Simulation summary

Co2 Pd1 Te6 [No. 162] was studied in r2SCAN+rVV10, where its maximum ρλ over the transport axes equals 25.8 ×10⁻¹⁶ Ω m².

AsP3O9 [Cc] was studied in r²SCAN, where its average Bader charge of As equals 2.02 e, its average Bader charge of P equals 3.88 e and its average Bader charge of O equals -1.52 e.

Ge1 Nb2 O6 [No. 9] was studied in r2SCAN with spin–orbit coupling, where its valence-band spin splitting equals 0.00 meV and its conduction-band spin splitting equals 22 meV.

Within HSE, K1 Mn1 Se3 Y1 [No. 63] is found to have a calculated smallest direct band-gap energy E$_g$,dir of 2.99 eV.

Ca1 Ga1 Ir2 Ti1 [No. 119] was studied in r²SCAN, where its formation enthalpy equals -0.8 eV per atom.

Ag1 Ga2 Hf1 [No. 123] was studied in r²SCAN, where its electronic density of states N(E$_F$) with SO coupling equals 0.30 per eV per atom.

Within r2SCAN+U+rVV10, BaMnGe2Cl8 [P-1] is found to have an electron mass 6° off the a-axis of 0.34 mₑ, an electron effective mass m* along a direction tilted 6° from the reciprocal axis b* of 2.3 mₑ and an electron effective mass m$_e$* at 5° from c of 9.9 mₑ.

Within r²SCAN, Au1 Ca1 Mg1 [No. 129] is found to have a CIELAB lightness L* of 87, a CIE 1976 a* coordinate of -1, a CIE 1976 b* coordinate of 0.00 and a C*$_{ab}$ of 1.

O12 Se3 Y2 [No. 167] was studied in r²SCAN, where its formation enthalpy equals -1.7 eV per atom.

Cl2 Cs2 I2 Sr1 [No. 139] was studied in r2SCAN+rVV10 shifted to the HSE06 gap, where its RI (long-wavelength limit) equals 1.72, its high-frequency dielectric constant equals 2.95, its n(589 nm) equals 1.75, its double refraction at long wavelengths equals 0.027, its Δn(589 nm) equals 0.031 and its constringence equals 31.

Within r²SCAN, Au1 Mg1 Sr1 [No. 129] is found to have a strontium 4d density of states at the Fermi energy per eV per strontium atom of 0.88 and a gold 5d density of states at the Fermi energy per eV per gold atom of 0.047.

Within r²SCAN, Co2 La5 Zn2 [No. 64] is found to have a maximum ρλ over the transport axes of 31.3 ×10⁻¹⁶ Ω m².

Within r²SCAN, Mo1 Ta1 W1 [No. 156] is found to have a shortest W–Mo distance of 2.75 Å and a shortest Ta–Mo distance of 2.76 Å.

Within r²SCAN, RbPbGaF6 [P312] is found to have an average Bader charge of Rb of 0.93 e, an average Bader charge of Pb of 1.61 e, an average Bader charge of Ga of 2.19 e and an average Bader charge of F of -0.79 e.

Within HSE, Cl6 Cs2 Cu1 Ni1 [No. 139] is found to have a calculated smallest direct band-gap energy E$_g$,dir of 2.47 eV.

Within r²SCAN, Ge2 Nb8 Pd1 Sb4 [No. 121] is found to have an imaginary part of the interband dielectric function at 3 eV of 16 and an imaginary part of the interband dielectric function at 5 eV of 11.

Within r²SCAN, Cu3 Si1 Sr1 [No. 129] is found to have a Re ε$_r$ at 633 nm wavelength of -6.5 and a dielectric loss factor ε″ at 633 nm wavelength of 16.

Ag1 Au2 Sr5 [No. 140] was studied in r²SCAN, where its ħω_p (intraband, unscreened) equals 2.37 eV, its minimum Drude plasma frequency over polarization directions equals 2.09 eV, its position of the lowest plasmon resonance equals 4.43 eV, its optical transparency window width ΔE above the plasmon equals 0.00 eV, its localized surface plasmon resonance quality factor −ε$_1$/ε$_2$ at 633 nm equals 1.1 and its fraction of incident sunlight absorbed by an opaque specimen equals 32 %.

Within r²SCAN, Zn12Sn [I4/mmm] is found to have a zinc 3d density of states at the Fermi energy per eV per zinc atom of 0.006, a tin 5s density of states at the Fermi energy per eV per tin atom of 0.023 and a tin 5p density of states at the Fermi energy per eV per tin atom of 0.20.

Ca12 Cu6 Ga1 [No. 204] was studied in r²SCAN, where its DOS at E$_F$ equals 0.76 per eV per atom.

Within r²SCAN, Au1 La2 Si1 [No. 11] is found to have a ⟨V$_{Bader}$⟩(La) of 24.4 Å3, a ⟨V$_{Bader}$⟩(Au) of 31.1 Å3 and a ⟨V$_{Bader}$⟩(Si) of 29.4 Å3.

Within r2SCAN+rVV10, Na4Ho3YSe8 [R-3m] is found to have a shortest Ho–Se distance of 2.85 Å, a shortest Y–Se distance of 2.86 Å and a shortest Na–Se distance of 2.98 Å.

Within r2SCAN+rVV10, Dy2 Np1 S6 Tl2 [No. 12] is found to have a V/N of 28 Å^3/atom.

Within r²SCAN, Hf1 Sb1 Ti1 [No. 129] is found to have a formation enthalpy of -0.6 eV per atom.

La1 Pt1 Sn3 [No. 11] was studied in r²SCAN, where its CIELAB lightness L* equals 82, its CIE 1976 a* coordinate equals -1, its CIE 1976 b* coordinate equals 1 and its C*$_{ab}$ equals 2.

Within r2SCAN+U shifted to the HSE06 gap, Ba3 Mn2 O9 Pt1 [No. 166] is found to have a direct absorption edge (α = 1 μm⁻¹) of 3.18 eV, a calculated absorption onset energy minus bandgap of 0.06 eV, a direct absorption edge (α = 10 μm⁻¹) of 3.32 eV, a direct absorption coefficient at 589 nm of 0.00 per μm and a photovoltaic efficiency limit of a 0.5 μm film from direct optical transitions of 2.8 %.

Within r²SCAN, Ir1 Ni1 Y2 [No. 11] is found to have a CIELAB lightness L* of 81, a CIE 1976 a* coordinate of 0.00, a CIE 1976 b* coordinate of 2 and a C*$_{ab}$ of 2.

Ag2Au6Ge [Cmmm] was studied in r²SCAN, where its maximum ρλ over the transport axes equals 15.9 ×10⁻¹⁶ Ω m².

Eu1 Ru2 Si2 [No. 139] was studied in r²SCAN, where its Re ε$_r$ at 633 nm wavelength equals 3.9 and its dielectric loss factor ε″ at 633 nm wavelength equals 15.

Within r²SCAN, YAm5N6 [C2/m] is found to have an on-site magnetic moment m_Y of 0.06 μB.

Sr3Ni4In4 [I-43m] was studied in r²SCAN, where its electric field gradient V$_{zz}$ at Sr equals -9.96 ×10²¹ V/m², its electric field gradient asymmetry η at the strontium nucleus equals 0.00, its absolute value of the nuclear quadrupole coupling constant of strontium equals 73.4 MHz, its highest-frequency Sr NQR line equals 12.2 MHz, its electric field gradient V$_{zz}$ at Ni equals -0.42 ×10²¹ V/m² and its electric field gradient asymmetry η at the nickel nucleus equals 0.00.

Ag1 Ba1 Sc1 Se3 [No. 11] was studied in r2SCAN+rVV10, where its elastic stiffness C46 equals -0.7 GPa.